First-principles data

Crystal; Symmetry; Functional; Result
ordered Ba0.5Ca0.5MgIn2; R-3m; r2SCAN; "reflectivity at 450 nm 64 %; reflectivity at 550 nm 69 %; reflectivity at 633 nm 65 %; reflectivity at 650 nm 64 %"
SrBiCoRuO6; Pc; r2SCAN+U; "Vzz(Sr) -6.15 ×10²¹ V/m²; η of the EFG at Sr 0.47; absolute value of the nuclear quadrupole coupling constant of strontium 45.3 MHz; position of the highest-frequency peak in the strontium NQR spectrum 7.42 MHz; Vzz(Bi) -38.6 ×10²¹ V/m²; η of the EFG at Bi 0.46"
glaserite-type K1.5Na0.5SeO4; -; HSE06; "theoretical min. direct gap 5.96 eV; theoretical SOC-corrected band gap 5.96 eV"
Na2FeRhO4; P2/m; r2SCAN+U; "formation energy relative to the convex hull 0.0 meV/atom; ρ 5.24 g/cm³"